Computed values

hexagonal BaMo3Se3 (P63/m) by vdW-DF-cx (remark: doubtful: it includes the strain energy of another functional's geometry) -> energy of formation -0.89 eV per atom
orthorhombic TiWCo5RuAl4 (Pmmm) by DFT (r2SCAN) -> energy of formation -0.44 eV per atom
RhPt4Cu7 (P-3m1) by OFR2 (remark: doubtful: it includes the strain energy of another functional's geometry) -> energy of formation -0.08 eV per atom
tetragonal ZrNbMn2 (P4/mmm) by MACE-MPA-0 (machine-learned potential) -> energy of formation -0.11 eV per atom
H-type La2Si2O7 (P-1) by MACE-MPA-0 (machine-learned potential) -> energy of formation -3.40 eV per atom
orthorhombic SrMgGa (Pnma) by DFT (r2SCAN) -> energy of formation -0.36 eV per atom
Sc2TeS (P63/mmc) by MACE-MPA-0 (machine-learned potential) -> energy of formation -1.57 eV per atom
monoclinic La2YGa3N6 (C2) by SOGGA -> energy of formation -1.02 eV per atom